Computed values

| crystal | symmetry | case | method | unit-cell edge length a [Å] | unit cell dimension b [Å] | lattice constant c [Å] | density [g/cm³] | average nearest-neighbour interatomic distance [Å] | minimum first-shell distance around Mo [Å] |
|---|---|---|---|---|---|---|---|---|---|
| Co$_{3}$Ag$_{3}$Mo$_{2}$ | Amm2, orthorhombic | +3% uniaxial strain parallel to [010] | GGA-PBEsol | 4.293 | 5.505 | 9.542 | 10.20 | 2.483 | 2.311 |